- K2AgSb (Cmcm), electrons: r2SCAN + spin-orbit coupling Seebeck coefficient at 300 K (doping 1e+18 per cm³) -408 μV/K, Seebeck coefficient at 300 K (doping 1e+19 per cm³) -217 μV/K, Seebeck coefficient at 300 K (doping 1e+20 per cm³) -72 μV/K, Seebeck coefficient at 300 K (doping 1e+21 per cm³) -47 μV/K